DFT results

formula & space group & system & theory & computed band-gap energy [eV] \\
\hline
tin silicide SnSi$_{9}$ & I$\bar{4}$ & - & DFT-LDA & 0.50 \\
scandium indium nitride ScInN$_{2}$ & C2/m & (001) biaxial strain, ε$_{∥}$ = -2.25%, ε$_{⊥}$ = 0 & DFT (PBEsol) & 1.40 \\